Simulation summary

| crystal | case | method | Hirshfeld charge on the Mn atom [e] | Hirshfeld charge on each O atom [e] | Hirshfeld spin population on the Mn atom | Hirshfeld spin population on each O atom |
|---|---|---|---|---|---|---|
| gaseous MnO3 | name: manganese trioxide | ωB97X-D3(BJ) | 0.65 | -0.22 | 1.30 | -0.10 |